Simulation summary

1. triclinic V4O7F5 in P1: r2SCAN+U VB1–VB2 splitting in the spin channel of the VBM 0.91 eV
2. trigonal Ag2ScZr2S6 in P-31m: r2SCAN per-atom electron population of the occupied Ag(4d) states 9.8, EF-referenced center of mass of the occupied Ag 4d partial DOS -4.62 eV, per-atom electron population of the occupied Sc(3d) states 1.7, per-atom electron population of the occupied Zr(4d) states 2.7, per-atom electron population of the occupied S(3p) states 4.7, EF-referenced center of mass of the occupied S 3p partial DOS -4.28 eV
3. cobaltarthurite (CoFe2(AsO4)2(OH)2·4H2O): r2SCAN+U cell volume per atom 10 Å^3/atom
4. orthorhombic HfGaSi in Cmcm: r2SCAN Hf 5d partial density of states at the Fermi level per eV per Hf atom 0.67, Ga 4s partial density of states at the Fermi level per eV per Ga atom 0.023, Ga 4p partial density of states at the Fermi level per eV per Ga atom 0.24, Si 3p partial density of states at the Fermi level per eV per Si atom 0.084